Q: What does r²SCAN-L give for Mg₆BeSe₃Te₄ (R3m) (remark: doubtful: it includes the strain energy of another functional's geometry)?
A: The formation energy from the elements is -1.0 eV/atom.

Q: What does PBEsol give for MgGeZn₂O₄ (Pmm2)?
A: The formation energy from the elements is -1.6 eV/atom.

Task: estimate the PBEsol+D3(BJ) result for Ca₂Au₃Ga (Cm) (remark: doubtful: it includes the strain energy of another functional's geometry).
Answer: formation energy from the elements -0.7 eV/atom

Task: estimate the r²SCAN-L result for MgScPtAu (F4̄3m).
Answer: formation energy from the elements -0.9 eV/atom

Task: estimate the LDA result for ZrRuZnIn (F4̄3m) (remark: doubtful: it includes the strain energy of another functional's geometry).
Answer: formation energy from the elements -0.2 eV/atom

Task: estimate the PBEsol result for Pb₃Si₅ (R3m).
Answer: formation energy from the elements 0.4 eV/atom

Q: What does BEEF-vdW give for ordered Cd₀.₄Zn₀.₆Se₀.₂Te₀.₈ (R3m) (remark: doubtful: it includes the strain energy of another functional's geometry)?
A: The formation energy from the elements is -0.5 eV/atom.

Q: What does r2SCAN give for ordered Ga₁.₅Al₀.₅NP (P3m1)?
A: The formation energy from the elements is -0.4 eV/atom.

Task: estimate the LDA result for CdSn₃Se₄ (P4/mmm) (remark: doubtful: it includes the strain energy of another functional's geometry).
Answer: formation energy from the elements -0.4 eV/atom

Q: What does RPA@r²SCAN give for RbNa₂H₂F (I4/mmm)?
A: The formation energy from the elements is -1.1 eV/atom.

Task: estimate the optB88-vdW result for Sr₄Po₃S (Pm3̄m).
Answer: formation energy from the elements -1.7 eV/atom

Task: estimate the LDA result for Ti₄Ir₃RhSb₄ (P4̄3m) (remark: doubtful: it includes the strain energy of another functional's geometry).
Answer: formation energy from the elements -0.7 eV/atom

Q: What does PBEsol give for Sc₃ZrSb₂ (P4̄m2)?
A: The formation energy from the elements is -0.8 eV/atom.

Q: What does TPSS give for MgCdO2 (I-42d) (remark: doubtful: it includes the strain energy of another functional's geometry)?
A: The formation energy from the elements is -1.8 eV/atom.

Task: estimate the LDA result for VTaRh₆ (P4/mmm).
Answer: formation energy from the elements -0.5 eV/atom

Task: estimate the MACE-MPA-0 (machine-learned potential) result for CaLaIr (I4mm).
Answer: formation energy from the elements -0.4 eV/atom